First-principles data

Task: estimate the learned potential, on a structure that it relaxed and DFT didn't result for a (101̄2)-oriented surface of trigonal YMgNi₂Si₂ [No. 164].
Answer: adsorption energy of N by a learned potential, on a structure that it relaxed and DFT didn't -0.93 eV

Q: What does learned potential, on a structure that it relaxed and DFT didn't give for the (111) surface of HfNi2Rh [P4/mmm]?
A: The adsorption energy of N by a learned potential, on a structure that it relaxed and DFT didn't is -0.36 eV, the adsorption energy of O by a learned potential, on a structure that it relaxed and DFT didn't is -0.91 eV and the adsorption energy of N less that of O by a learned potential, on a structure that it relaxed and DFT didn't is 0.548 eV.